Computed values

At the r²SCAN+rVV10 with HSE06 band edges level, the Rh (110)/monolayer GaTe junction (remark: the sheet didn't stay whole; this method failed a lab check: a barrier's change between two contacts, against spectra) shows an electron barrier of 0.851 eV and a hole barrier of 1.27 eV.